First-principles data

DFT-r2SCAN predicts that MnCuLaSe3 (P2_1/m) has a gap slope with pressure of -0.6 meV/GPa, a theoretical gap slope with log volume of 0.03 eV, a theoretical least direct gap slope with log volume of -0.33 eV, a log moment slope with log volume of 0.12 and a hydrostatic bulk modulus of 56.9 GPa.
DFT-r2SCAN gives In2MgSc2 (P4/mbm) a shear modulus of 35.5 GPa, a Young's modulus of 89.9 GPa, a Poisson ratio of 0.27, a density of 4.86 g/cm³, a hydrostatic bulk modulus of 63.8 GPa and a universal anisotropy index of 2.6.